First-principles data

HSE06 gives a 2D sheet of monoclinic Co2MnSe6 (C2/m) (1 layer) (remark: doubtful: it includes the strain energy of another functional's geometry) a ΔH_f of -0.3 eV per atom.

MS1 predicts that the (100) surface of Co2PtNi (I4/mmm) (7.2 Å film) (remark: doubtful: it includes the strain energy of another functional's geometry) has a surface energy per unit area of 2.0 J m-2.

HSE06 predicts that trigonal CoRh5 (P-3m1) (remark: doubtful: it includes the strain energy of another functional's geometry) has a ΔH_f of 0.0 eV per atom.

PBEsol predicts that a (110)-oriented surface of tetragonal AlAu3Mn2 (P4mm) (7.1 Å film) has a magnetization M of 1.4 μB per atom.

r2SCAN gives a (010)-oriented surface of orthorhombic GaIn2Mg3 (Cmmm) (6.8 Å film) a calculated band-gap energy of 0.0 eV.

r2SCAN gives neutral beryllium on the niobium site (Be_Nb) in tetragonal NbBe12 (I4/mmm) (52-atom cell) an electronic DOS in a window of about ±0.4 eV centered on the Fermi energy of 0.165 states/eV per atom.

HSE03 predicts that Ca2ScO3 (Immm) has an electronic DOS in a window of about ±0.2 eV centered on the Fermi energy of 0.243 states/eV per atom.

r2SCAN predicts that a neutral vacant copper site (Vac_Cu) (next to 8 Cu and 4 Ni) in tetragonal Cu4Ni (I4/mmm) (25-atom cell) has a mean outward relaxation of the nearest neighbours around the defect of -0.028 Å and a maximum atomic displacement in the host lattice of 0.040 Å.